Computed values

NbO (space group Pm-3m, cubic), (110) slab, 7.9 Å film
functional: DFT (PBEsol)
density of states within about 0.2 eV of the Fermi energy: 0.686 states/eV per atom

CuPt-ordered In2PAs (space group R3m, rhombohedral)
functional: r2SCAN meta-GGA
theoretical maximum bandgap in the neighbourhood of the Fermi energy: 0.479 eV
theoretical HOMO-LUMO energy gap ΔE_HL: 0.479 eV